MACE-MPA-0 (machine-learned potential) gives monoclinic RuMn3O8 (space group Pm) (+0.8% uniaxial strain along [100]) (remark: not the ground state) an energy relative to the unstrained cell of 0.130 meV/atom and a uniaxial stress, positive in tension of 0.507 GPa.